Formula  Symmetry  Case  Functional  Remark  Result
α-Sr2VO4  No. 139  -1.5% equibiaxial strain in (100)  LDA  -  magnetization M 0.11 μB/atom
KNiO6I  P312  +2.4% uniaxial strain along [0001]  HSE06  -  volume 14.6 Å^3/atom
Au2 Ni1 Sn1  No. 123  -  SevenNet-l3i5 (machine-learned potential)  -  C44 13.44 GPa; Poisson's ratio (Hill) 0.451; longitudinal wave speed cL in a polycrystal 3.239 km/s; polycrystalline transverse sound velocity 0.968 km/s; ΘD (elastic) 126.6 K
Cs1 Gd4 O8 Rb3  No. 166  -  HSE12  -  magnetization M 1.75 μB/atom
HfTiTe4  P2/c  -  r²SCAN+D3(BJ)  -  volume 28.9 Å^3/atom
Ge2 Sc2 Te7  No. 12  -  r²SCAN  -  formation energy -0.46 eV atom⁻¹
Ni7 Pd3  No. 12  -  PBEsol  -  magnetization M 0.57 μB/atom
Li2TiF6  P42/mnm  +2.4% biaxial strain in the (100) plane  r²SCAN  doubtful: the cell may not be fully relaxed  longest F bond length in the first coordination shell 2.110 Å